According to DFT (PBEsol), ordered InP0.4As0.6 (C2) has a formation energy of -0.2 eV atom⁻¹.
According to r2SCAN meta-GGA, LaScTiRuO6 (R3) has a formation energy of -3.0 eV atom⁻¹.